Simulation summary

With DFT-r2SCAN, we obtain for In1 N4 Sc2 Y1 (P2/m) (+0.5% uniaxial strain along [001]) a direction-averaged hole mass mh (harmonic mean) of 0.442 m_e, a strain-induced change in total energy of 0.291 meV per atom and a σ_uniaxial (tensile > 0) of 1.603 GPa.
Calculations on Al1 As2 Ga2 P1 (Imm2) with PBE+D4 yield a direction-averaged hole mass mh (harmonic mean) of 0.169 m_e.
With DFT-r2SCAN, we obtain for ordered Hf0.5Zr0.5O2 (Pc) (+1% biaxial strain in the (100) plane) a direction-averaged hole mass mh (harmonic mean) of 2.916 m_e.
With DFT-PBE, we obtain for La4Zr3O12 (R-3) (-1.6% biaxial strain in the (10-10) plane) (remark: doubtful) a direction-averaged hole mass mh (harmonic mean) of 1.160 m_e.
With DFT-PBEsol, we obtain for Cd2HfO4 (Pbam) a direction-averaged hole mass mh (harmonic mean) of 1.103 m_e.
With DFT-PBE, we obtain for NbPO5 (P4/nmm) (+2.25% shear strain between [001] and [100]) a direction-averaged hole mass mh (harmonic mean) of 2.132 m_e, a strain-induced change in total energy of 0.705 meV per atom and a shearing stress (τ) of 0.796 GPa.
With PBE+D3, we obtain for As4 Cu6 K3 Na3 (Cm) (-2.25% biaxial strain in the (001) plane, other dimensions held) a direction-averaged hole mass mh (harmonic mean) of 0.384 m_e.
With DFT-PBE, we obtain for Ge1 O7 Sc2 Si1 (Cm) (on the lattice of In2GeSiO7) (remark: doubtful) a direction-averaged hole mass mh (harmonic mean) of 2.551 m_e.
With DFT-PBEsol, we obtain for thorium germanate (I4_1/a) (remark: doubtful) a direction-averaged hole mass mh (harmonic mean) of 1.633 m_e.
Calculations on In2GaAlO6 (P-6m2) (-0.8% uniaxial strain along [0001]) with DFT-PBE (remark: doubtful) yield a direction-averaged hole mass mh (harmonic mean) of 1.886 m_e.
With DFT-PBE, we obtain for Hf1 S8 Sn3 (R-3m) a direction-averaged hole mass mh (harmonic mean) of 1.040 m_e.
Calculations on CdZnSn2O6 (R3) (+1.5% biaxial strain in the (10-10) plane, other dimensions held) with DFT (LDA) (remark: doubtful) yield a direction-averaged hole mass mh (harmonic mean) of 2.546 m_e and a strain-induced change in total energy of 5.095 meV per atom.
Calculations on Al1 B3 N4 (P-6m2) with rev-vdW-DF2 (remark: doubtful) yield a direction-averaged hole mass mh (harmonic mean) of 1.243 m_e.
With GFN1-xTB (tight binding), we obtain for WSe3 (P4/ncc) (-1% biaxial strain in the (001) plane) a direction-averaged hole mass mh (harmonic mean) of 1.152 m_e, a strain-induced change in total energy of 1.621 meV per atom and an average of the two in-plane principal stresses (tension taken as positive) of -0.968 GPa.
Calculations on RbCdF3 (Pm-3m) (-2.25% biaxial strain in the (110) plane) with RPBE (remark: doubtful) yield a direction-averaged hole mass mh (harmonic mean) of 1.017 m_e.
Calculations on indium monosulfide (I4/mcm) (on the lattice of InSe) with DFT-PBEsol (remark: doubtful: the gap is so narrow that the bands may be inverted) yield a direction-averaged hole mass mh (harmonic mean) of 0.523 m_e.